According to r2SCAN, ScBiBa2O5 (space group Ima2) has a heat of formation of -2.8 eV atom⁻¹.
According to r2SCAN, SnNa2S3 (space group C2/m) has a heat of formation of -1.0 eV atom⁻¹.
According to r2SCAN, Nb3C2O2 (space group R-3m) has a heat of formation of -1.4 eV atom⁻¹.
According to r2SCAN+rVV10, BeCuSeI (space group P-4m2) has a heat of formation of -0.4 eV atom⁻¹.
According to PBE, Th2Sb (space group I4/mmm) has a heat of formation of -0.6 eV atom⁻¹.
According to rev-vdW-DF2, AlAgP2S6 (space group C2) has a heat of formation of -0.5 eV atom⁻¹.
At the r2SCAN level, schafarzikite-type ZnSb2O4 shows a heat of formation of -1.5 eV atom⁻¹.
At the r2SCAN+rVV10 level, Tl2BrF (space group R-3m) shows a heat of formation of -1.4 eV atom⁻¹.
According to r2SCAN, NiBe (space group Pm-3m) has a heat of formation of -0.5 eV atom⁻¹.
According to r2SCAN, ZnSrSi (space group P63/mmc) has a heat of formation of -0.5 eV atom⁻¹.
At the r2SCAN level, monoclinic CuF2 (space group P21/c) shows a heat of formation of -1.8 eV atom⁻¹. When it is measured, the formation enthalpy is -531 kJ/mol (298 K).
According to r2SCAN, NaAuI4O12 (space group C2) has a heat of formation of -0.4 eV atom⁻¹.
At the r2SCAN+rVV10 level, ZrSiSb (space group P4/nmm) shows a heat of formation of -0.7 eV atom⁻¹.
At the r2SCAN+rVV10 level, hexagonal Sn5Ti6 shows a heat of formation of -0.4 eV atom⁻¹.
According to r2SCAN, LaRu (space group Pm-3m) has a heat of formation of 0.0 eV atom⁻¹.
According to r2SCAN, LaNiGa2 (space group Cmcm) has a heat of formation of -0.6 eV atom⁻¹.
According to LDA, V4Rh3ScO16 (space group C2/m) has a heat of formation of -2.2 eV atom⁻¹.
At the r2SCAN level, trirutile MgBi2O6 shows a heat of formation of -1.4 eV atom⁻¹.
According to r2SCAN, monoclinic double perovskite NbYSr2O6 has a heat of formation of -3.4 eV atom⁻¹.
According to r2SCAN+rVV10, antiperovskite Sc3InN (space group Pm-3m) has a heat of formation of -1.3 eV atom⁻¹.
At the r2SCAN+rVV10 level, monoclinic AlNbO4 (space group C2/m) shows a heat of formation of -3.1 eV atom⁻¹.
At the HSE06 level, YNaNH (space group P4/mmm) shows a heat of formation of -0.8 eV atom⁻¹.
At the r2SCAN+rVV10 level, BeZnO2 (space group Pmc21) shows a heat of formation of -2.3 eV atom⁻¹.
According to r2SCAN+rVV10, Al2CdSe4 (space group I-42m) has a heat of formation of -0.9 eV atom⁻¹.
According to r2SCAN+rVV10, Li5TcO6 (space group C2/m) has a heat of formation of -2.0 eV atom⁻¹.
At the r2SCAN level, ZrCu2S3 (space group C2/c) shows a heat of formation of -0.9 eV atom⁻¹.
According to r2SCAN, InMgLiF6 (space group P312) has a heat of formation of -3.3 eV atom⁻¹.
At the r2SCAN level, Pt2Rh4P (space group P4/mmm) shows a heat of formation of -0.3 eV atom⁻¹.
According to r2SCAN+rVV10, SnGa2O4Cl2 (space group C2/m) has a heat of formation of -1.8 eV atom⁻¹.
At the r2SCAN level, ZnRh (space group Pm-3m) shows a heat of formation of -0.4 eV atom⁻¹.
At the r2SCAN+rVV10 level, Ru2CaAs2 (space group I4/mmm) shows a heat of formation of -0.7 eV atom⁻¹.
At the PBE level, Pt4Ge3P (space group Pm) shows a heat of formation of -0.4 eV atom⁻¹.